Calculated properties

Within TASK on r2SCAN geometries, heavily doped InSb (F-43m) with 6.25% substitution of In by Cd ([Cd] = 9.0×10²⁰ cm⁻³) (periodic array of neutral dopants, at the undoped r2SCAN+rVV10 lattice, no spin-orbit coupling) (remark: not checked against measurements) is found to have a Fermi level below the valence band edge (undoped host with as many holes in rigid bands) of 0.324 eV and a density of states at the Fermi level (undoped host with as many holes in rigid bands) of 4.6e+21 per eV per cm³.

Within TASK on r2SCAN geometries, Be-doped InAlP<sub>2</sub> (P-4m2, 6.25% of In sites substituted, 6.8×10²⁰ cm⁻³) (ordered alloy, periodic array of neutral dopants, at the undoped r2SCAN lattice, no spin-orbit coupling) (remark: not checked against measurements) is found to have a Fermi level below the valence band edge (undoped host with as many holes in rigid bands) of 0.220 eV and a density of states at the Fermi level (undoped host with as many holes in rigid bands) of 6.5e+21 per eV per cm³.

Within HSE06 on r2SCAN geometries, Be-doped Si<sub>3</sub>Ge (P-4m2, 6.25% of Ge sites substituted, 7.5×10²⁰ cm⁻³) (ordered alloy, periodic array of neutral dopants, at the undoped r2SCAN lattice, no spin-orbit coupling) (remark: not checked against measurements) is found to have a Fermi level below the valence band edge (undoped host with as many holes in jellium) of 0.446 eV.

Be-doped GaAlAs<sub>2</sub> (P-4m2, 6.25% of Al sites substituted, 6.8×10²⁰ cm⁻³) (ordered alloy, periodic array of neutral dopants, at the undoped r2SCAN lattice, no spin-orbit coupling) was studied in r2SCAN meta-GGA (remark: not checked against measurements), where its Fermi level below the valence band edge (undoped host with as many holes in rigid bands) equals 0.186 eV and its density of states at the Fermi level (undoped host with as many holes in rigid bands) equals 5.9e+21 per eV per cm³.